Relaxed structures from a DFT study of Ir(hfac)(CO)2 adsorbed on Ir(211) precovered with 5.5 CH3 per nm²

They can include metastable forms and reference structures, such as a clean host or a free molecule. Learned potentials proposed many of the starting structures, and made any amorphous part.

A slab (C17F6H31Ir121O4), relaxed in rev-vdW-DF2 with the first 60 atoms held:
179
Lattice="13.643 0 0 -2.7286 13.3674 0 0 0 25" pbc="T T F"
Ir 6.822 0 6
Ir -0.273 1.337 6
Ir 6.276 2.674 6
Ir -0.819 4.01 6
Ir 5.73 5.347 6
Ir -1.364 6.684 6
Ir 5.184 8.02 6
Ir -1.91 9.357 6
Ir 4.639 10.694 6
Ir -2.456 12.031 6
Ir 2.183 0.446 6.788
Ir 8.732 1.782 6.788
Ir 1.637 3.119 6.788
Ir 8.186 4.456 6.788
Ir 1.091 5.792 6.788
Ir 7.64 7.129 6.788
Ir 0.546 8.466 6.788
Ir 7.094 9.803 6.788
Ir 0 11.139 6.788
Ir 6.549 12.476 6.788
Ir 11.187 0.891 7.575
Ir 4.093 2.228 7.575
Ir 10.642 3.565 7.575
Ir 3.547 4.901 7.575
Ir 10.096 6.238 7.575
Ir 3.002 7.575 7.575
Ir 9.55 8.912 7.575
Ir 2.456 10.248 7.575
Ir 9.004 11.585 7.575
Ir 1.91 12.922 7.575
Ir 0 0 8.363
Ir 6.549 1.337 8.363
Ir -0.546 2.674 8.363
Ir 6.003 4.01 8.363
Ir -1.091 5.347 8.363
Ir 5.457 6.684 8.363
Ir -1.637 8.02 8.363
Ir 4.912 9.357 8.363
Ir -2.183 10.694 8.363
Ir 4.366 12.031 8.363
Ir 9.004 0.446 9.151
Ir 1.91 1.782 9.151
Ir 8.459 3.119 9.151
Ir 1.364 4.456 9.151
Ir 7.913 5.792 9.151
Ir 0.819 7.129 9.151
Ir 7.367 8.466 9.151
Ir 0.273 9.803 9.151
Ir 6.822 11.139 9.151
Ir -0.273 12.476 9.151
Ir 4.366 0.891 9.938
Ir 10.914 2.228 9.938
Ir 3.82 3.565 9.938
Ir 10.369 4.901 9.938
Ir 3.274 6.238 9.938
Ir 9.823 7.575 9.938
Ir 2.729 8.912 9.938
Ir 9.277 10.248 9.938
Ir 2.183 11.585 9.938
Ir 8.732 12.922 9.938
Ir 6.798 0.001 10.717
Ir 13.364 1.337 10.714
Ir 6.253 2.668 10.715
Ir 12.816 4.002 10.705
Ir 5.71 5.34 10.71
Ir 12.262 6.673 10.71
Ir 5.164 8.012 10.72
Ir 11.706 9.35 10.714
Ir 4.624 10.68 10.694
Ir 11.161 12.032 10.718
Ir 2.153 0.446 11.517
Ir 8.69 1.779 11.47
Ir 1.611 3.107 11.527
Ir 8.145 4.458 11.479
Ir 1.079 5.772 11.478
Ir 7.611 7.112 11.479
Ir 0.524 8.459 11.457
Ir 7.08 9.795 11.465
Ir -0.039 11.144 11.488
Ir 6.515 12.473 11.474
Ir 11.201 0.887 12.274
Ir 4.081 2.223 12.282
Ir 10.651 3.555 12.263
Ir 3.547 4.908 12.283
Ir 10.093 6.226 12.29
Ir 3.017 7.611 12.305
Ir 9.568 8.896 12.282
Ir 2.462 10.26 12.275
Ir 9.02 11.598 12.289
Ir 1.877 12.915 12.284
Ir 6.549 1.349 13.149
Ir 13.076 2.672 13.078
Ir 5.975 4 13.11
Ir -1.073 5.347 13.076
Ir 5.459 6.678 13.105
Ir 12.001 8.002 13.113
Ir 4.935 9.372 13.095
Ir 11.439 10.678 13.094
Ir 4.367 12.01 13.108
Ir 10.894 13.36 13.097
Ir 0.232 9.754 13.743
Ir 8.99 0.437 13.822
Ir 8.415 3.132 13.758
Ir 0.817 7.155 13.77
Ir 7.372 8.463 13.784
Ir 6.832 11.125 13.795
Ir 1.883 1.772 13.903
Ir 1.355 4.502 13.9
Ir 7.878 5.787 13.909
Ir -0.336 12.43 13.875
Ir 10.791 2.248 14.533
Ir 10.336 4.874 14.496
Ir 3.252 6.251 14.544
Ir 9.789 7.537 14.548
Ir 2.143 11.559 14.524
Ir 4.288 0.878 14.6
Ir 3.752 3.538 14.596
Ir 2.719 8.942 14.628
Ir 9.155 10.215 14.587
Ir 8.619 12.947 14.577
Ir 4.031 13.357 15.408
C -0.995 11.961 15.841
H 0.191 1.224 15.904
C 1.2 1.646 15.912
C 0.62 4.866 15.872
H -0.208 4.167 16.029
C 7.524 5.572 15.99
H 0.244 5.892 16.014
H -1.012 10.876 15.999
H -2.006 12.363 15.96
H 6.824 4.739 16.135
H 5.053 7.302 16.196
C 10.812 3.398 16.299
C 4.4 6.428 16.26
H 11.681 6.738 16.339
C 10.859 7.464 16.34
C 4.904 0.422 16.413
H 1.186 2.643 16.353
H 10.563 4.535 16.376
H 5.013 5.545 16.429
H 7.101 6.507 16.375
O 1.704 11 16.433
H 1.87 1.005 16.492
C 7.514 1.277 16.529
H 8.447 5.349 16.542
C 2.127 9.736 16.544
H 1.421 4.689 16.602
H 11.268 8.457 16.552
C 3.567 9.446 16.577
H -0.298 12.408 16.559
C 8.936 13.323 16.609
C 3.9 3.399 16.675
C 9.329 10.182 16.66
O 4.603 11.692 16.709
H 11.805 3.346 16.768
H 11.817 1.01 16.866
H 10.03 2.968 16.941
C 4.541 10.468 16.919
H 10.367 10.453 16.915
H 9.811 12.751 16.944
H 4.962 3.4 16.971
H 3.428 2.489 17.058
H 3.402 4.272 17.116
H 3.666 6.529 17.078
H 10.116 7.19 17.111
H 3.811 8.505 17.066
F -0.053 8.908 17.07
H 9.098 9.188 17.056
H 8.638 10.907 17.096
H 8.03 12.961 17.122
O 7.902 2.064 17.286
F 6.408 8.988 17.255
C 1.232 8.93 17.489
O 4.607 0.369 17.553
F 1.633 7.641 17.631
C 5.66 9.943 17.87
F 6.478 10.926 18.265
F 1.243 9.49 18.724
F 5.116 9.379 18.976

A slab (C17F6H31Ir121O4), relaxed in rev-vdW-DF2 with the first 60 atoms held:
179
Lattice="13.643 0 0 -2.7286 13.3674 0 0 0 25" pbc="T T F"
Ir 6.822 0 6
Ir -0.273 1.337 6
Ir 6.276 2.674 6
Ir -0.819 4.01 6
Ir 5.73 5.347 6
Ir -1.364 6.684 6
Ir 5.184 8.02 6
Ir -1.91 9.357 6
Ir 4.639 10.694 6
Ir -2.456 12.031 6
Ir 2.183 0.446 6.788
Ir 8.732 1.782 6.788
Ir 1.637 3.119 6.788
Ir 8.186 4.456 6.788
Ir 1.091 5.792 6.788
Ir 7.64 7.129 6.788
Ir 0.546 8.466 6.788
Ir 7.094 9.803 6.788
Ir 0 11.139 6.788
Ir 6.549 12.476 6.788
Ir 11.187 0.891 7.575
Ir 4.093 2.228 7.575
Ir 10.642 3.565 7.575
Ir 3.547 4.901 7.575
Ir 10.096 6.238 7.575
Ir 3.002 7.575 7.575
Ir 9.55 8.912 7.575
Ir 2.456 10.248 7.575
Ir 9.004 11.585 7.575
Ir 1.91 12.922 7.575
Ir 0 0 8.363
Ir 6.549 1.337 8.363
Ir -0.546 2.674 8.363
Ir 6.003 4.01 8.363
Ir -1.091 5.347 8.363
Ir 5.457 6.684 8.363
Ir -1.637 8.02 8.363
Ir 4.912 9.357 8.363
Ir -2.183 10.694 8.363
Ir 4.366 12.031 8.363
Ir 9.004 0.446 9.151
Ir 1.91 1.782 9.151
Ir 8.459 3.119 9.151
Ir 1.364 4.456 9.151
Ir 7.913 5.792 9.151
Ir 0.819 7.129 9.151
Ir 7.367 8.466 9.151
Ir 0.273 9.803 9.151
Ir 6.822 11.139 9.151
Ir -0.273 12.476 9.151
Ir 4.366 0.891 9.938
Ir 10.914 2.228 9.938
Ir 3.82 3.565 9.938
Ir 10.369 4.901 9.938
Ir 3.274 6.238 9.938
Ir 9.823 7.575 9.938
Ir 2.729 8.912 9.938
Ir 9.277 10.248 9.938
Ir 2.183 11.585 9.938
Ir 8.732 12.922 9.938
Ir 6.8 0.004 10.717
Ir 13.361 1.335 10.717
Ir 6.26 2.667 10.72
Ir 12.808 4 10.718
Ir 5.71 5.337 10.71
Ir 12.262 6.674 10.71
Ir 5.158 8.008 10.717
Ir 11.714 9.35 10.705
Ir 4.621 10.679 10.693
Ir 11.165 12.029 10.711
Ir 2.153 0.446 11.514
Ir 8.701 1.778 11.481
Ir 1.607 3.103 11.528
Ir 8.151 4.453 11.484
Ir 1.069 5.767 11.486
Ir 7.605 7.105 11.474
Ir 0.53 8.459 11.454
Ir 7.071 9.791 11.453
Ir -0.032 11.148 11.482
Ir 6.515 12.476 11.47
Ir 11.201 0.89 12.289
Ir 4.089 2.223 12.282
Ir 10.667 3.57 12.287
Ir 3.549 4.901 12.285
Ir 10.083 6.247 12.297
Ir 3.008 7.605 12.305
Ir 9.55 8.906 12.265
Ir 2.462 10.26 12.273
Ir 9.018 11.59 12.272
Ir 1.882 12.92 12.285
Ir 13.071 2.672 13.091
Ir 5.984 3.992 13.103
Ir 12.544 5.343 13.095
Ir 5.452 6.666 13.106
Ir -1.624 8 13.104
Ir 4.925 9.365 13.103
Ir 11.451 10.684 13.08
Ir 4.363 12.011 13.102
Ir 10.893 13.361 13.09
Ir 6.573 1.355 13.159
Ir 0.23 9.755 13.736
Ir 9.011 0.423 13.833
Ir 8.497 3.144 13.792
Ir 0.812 7.154 13.773
Ir 7.314 8.45 13.759
Ir 6.815 11.101 13.772
Ir 1.89 1.763 13.897
Ir 1.361 4.497 13.898
Ir 7.877 5.772 13.893
Ir -0.336 12.43 13.873
Ir 3.248 6.248 14.548
Ir 9.777 7.586 14.502
Ir 9.181 10.175 14.518
Ir 2.145 11.561 14.52
Ir 4.296 0.876 14.602
Ir 10.838 2.19 14.575
Ir 3.751 3.531 14.599
Ir 10.313 4.922 14.579
Ir 2.704 8.941 14.629
Ir 8.623 12.833 14.585
Ir 4.038 13.345 15.414
C -1.003 11.934 15.831
H 0.303 0.966 15.888
C 1.212 1.574 15.899
C 0.658 4.85 15.878
C 7.376 5.503 15.935
H -2.047 12.25 15.933
H -0.208 4.193 16.011
H 6.509 4.837 15.974
H 0.334 5.889 16.045
H -0.935 10.853 15.999
H 0.997 2.562 16.307
C 4.317 6.438 16.313
H 4.999 7.292 16.257
H 10.143 8.101 16.332
C 9.858 9.226 16.264
C 4.94 0.422 16.415
H 7.137 6.479 16.378
O 1.669 11.009 16.42
H 1.975 1.08 16.508
C 7.581 1.25 16.515
C 11.531 2.287 16.53
H 8.196 5.035 16.488
H 4.896 5.547 16.539
C 2.075 9.739 16.537
H 1.445 4.608 16.602
C 10.663 5.33 16.601
C 3.509 9.436 16.602
H 10.789 9.711 16.593
H -0.355 12.44 16.555
H 12.031 3.238 16.733
C 3.88 3.379 16.678
O 4.594 11.661 16.718
C 8.643 12.507 16.651
H 12.211 1.471 16.776
H 11.734 5.524 16.76
F -0.121 8.852 16.95
C 4.505 10.44 16.934
H 8.373 11.487 16.942
H 4.94 3.379 16.983
H 10.084 6.179 16.988
H 9.052 9.31 17.007
H 9.647 12.738 17.043
H 3.408 2.467 17.055
H 3.377 4.247 17.122
H 3.549 6.577 17.092
H 3.733 8.495 17.095
F 6.473 9.07 17.135
H 7.904 13.196 17.085
H 10.62 2.213 17.15
H 10.354 4.435 17.158
O 8.015 2.025 17.259
C 1.139 8.935 17.448
O 4.629 0.38 17.552
F 1.566 7.665 17.658
C 5.645 9.888 17.849
F 6.387 10.872 18.368
F 1.05 9.535 18.659
F 5.145 9.155 18.872

A slab (C17F6H31Ir121O4), relaxed in rev-vdW-DF2 with the first 60 atoms held:
179
Lattice="13.643 0 0 -2.7286 13.3674 0 0 0 30" pbc="T T F"
Ir 6.822 0 6
Ir -0.273 1.337 6
Ir 6.276 2.674 6
Ir -0.819 4.01 6
Ir 5.73 5.347 6
Ir -1.364 6.684 6
Ir 5.184 8.02 6
Ir -1.91 9.357 6
Ir 4.639 10.694 6
Ir -2.456 12.031 6
Ir 2.183 0.446 6.788
Ir 8.732 1.782 6.788
Ir 1.637 3.119 6.788
Ir 8.186 4.456 6.788
Ir 1.091 5.792 6.788
Ir 7.64 7.129 6.788
Ir 0.546 8.466 6.788
Ir 7.094 9.803 6.788
Ir 0 11.139 6.788
Ir 6.549 12.476 6.788
Ir 11.187 0.891 7.575
Ir 4.093 2.228 7.575
Ir 10.642 3.565 7.575
Ir 3.547 4.901 7.575
Ir 10.096 6.238 7.575
Ir 3.002 7.575 7.575
Ir 9.55 8.912 7.575
Ir 2.456 10.248 7.575
Ir 9.004 11.585 7.575
Ir 1.91 12.922 7.575
Ir 0 0 8.363
Ir 6.549 1.337 8.363
Ir -0.546 2.674 8.363
Ir 6.003 4.01 8.363
Ir -1.091 5.347 8.363
Ir 5.457 6.684 8.363
Ir -1.637 8.02 8.363
Ir 4.912 9.357 8.363
Ir -2.183 10.694 8.363
Ir 4.366 12.031 8.363
Ir 9.004 0.446 9.151
Ir 1.91 1.782 9.151
Ir 8.459 3.119 9.151
Ir 1.364 4.456 9.151
Ir 7.913 5.792 9.151
Ir 0.819 7.129 9.151
Ir 7.367 8.466 9.151
Ir 0.273 9.803 9.151
Ir 6.822 11.139 9.151
Ir -0.273 12.476 9.151
Ir 4.366 0.891 9.938
Ir 10.914 2.228 9.938
Ir 3.82 3.565 9.938
Ir 10.369 4.901 9.938
Ir 3.274 6.238 9.938
Ir 9.823 7.575 9.938
Ir 2.729 8.912 9.938
Ir 9.277 10.248 9.938
Ir 2.183 11.585 9.938
Ir 8.732 12.922 9.938
Ir 13.349 1.337 10.715
Ir 6.249 2.667 10.715
Ir 12.809 4.005 10.71
Ir 5.708 5.341 10.717
Ir 12.259 6.677 10.717
Ir 5.157 8.014 10.718
Ir 11.704 9.349 10.723
Ir 4.619 10.694 10.716
Ir 11.155 12.028 10.718
Ir 4.074 13.364 10.71
Ir 2.145 0.443 11.46
Ir 8.706 1.767 11.476
Ir 1.613 3.13 11.482
Ir 8.152 4.443 11.457
Ir 1.066 5.781 11.488
Ir 7.605 7.122 11.465
Ir 0.519 8.455 11.463
Ir 7.069 9.798 11.467
Ir -0.039 11.13 11.457
Ir 6.52 12.48 11.483
Ir 11.175 0.902 12.303
Ir 4.099 2.219 12.297
Ir 10.648 3.572 12.267
Ir 3.551 4.896 12.292
Ir 10.114 6.247 12.269
Ir 3.018 7.589 12.288
Ir 9.566 8.899 12.291
Ir 2.476 10.247 12.267
Ir 9.014 11.6 12.284
Ir 1.912 12.913 12.265
Ir 13.635 0 13.122
Ir 6.552 1.332 13.097
Ir -0.538 2.673 13.099
Ir 5.994 4.019 13.12
Ir 12.546 5.351 13.094
Ir 5.45 6.679 13.147
Ir -1.623 8.024 13.125
Ir 4.918 9.352 13.107
Ir 11.44 10.687 13.137
Ir 4.365 12.023 13.106
Ir 1.882 1.781 13.776
Ir 8.4 3.109 13.757
Ir 7.898 5.779 13.781
Ir 0.825 7.144 13.79
Ir 7.354 8.457 13.79
Ir 0.257 9.809 13.782
Ir 6.82 11.13 13.784
Ir -0.343 12.462 13.766
Ir 8.958 0.422 13.91
Ir 1.337 4.452 13.914
Ir 4.27 0.858 14.511
Ir 10.847 2.234 14.512
Ir 10.249 4.835 14.543
Ir 9.751 7.508 14.547
Ir 2.648 8.956 14.548
Ir 2.051 11.605 14.533
Ir 3.773 3.514 14.555
Ir 3.179 6.244 14.593
Ir 9.145 10.209 14.595
Ir 8.68 12.923 14.552
C 0.665 4.3 15.924
C 8.379 0.315 15.953
H -0.17 3.59 15.962
H 7.498 0.954 16.107
H 5.407 12.639 16.203
H 12.883 0.921 16.349
H 5.677 2.746 16.336
C 4.889 3.512 16.324
C 10.619 3.779 16.319
H 0.341 5.288 16.28
H 11.647 6.747 16.345
C 10.844 7.495 16.328
C 3.666 9.443 16.312
H 4.061 10.466 16.324
C 2.064 12.745 16.301
C 9.72 13.281 16.326
H 4.384 0.47 16.399
H 10.826 2.624 16.384
H 4.5 8.74 16.439
H 10.522 12.539 16.436
H 5.352 4.499 16.456
H 11.282 8.49 16.468
H 9.195 0.659 16.603
H 1.483 3.929 16.554
C 3.304 6.3 16.669
C 9.055 10.162 16.681
H 3.073 12.791 16.731
H 11.497 4.206 16.826
H 9.708 3.856 16.932
H 4.336 6.571 16.946
H 8.726 9.179 17.041
H 1.363 12.215 16.964
H 4.166 3.316 17.134
H 3.062 5.314 17.084
H 2.608 7.043 17.079
H 10.114 7.28 17.128
H 2.93 9.317 17.125
H 10.073 10.367 17.055
H 8.367 10.932 17.054
H 8.98 13.166 17.139
F -0.525 10.149 17.201
F 1.738 1.571 17.718
H -0.588 12.641 17.964
F -0.149 2.229 18.609
C -0.507 10.052 18.553
C -1.309 12.419 18.748
C 0.983 1.54 18.841
F -0.835 8.804 18.897
F 0.772 10.283 18.955
C -1.45 11.099 19.179
C 0.678 0.099 19.288
F 1.67 2.182 19.816
O 11.391 10.641 20.055
O 13.413 0.038 20.182
Ir 10.006 11.716 21.107
C 9.39 10.182 21.925
C 8.767 12.69 22.063
O 9.009 9.218 22.429
O 7.988 13.304 22.649
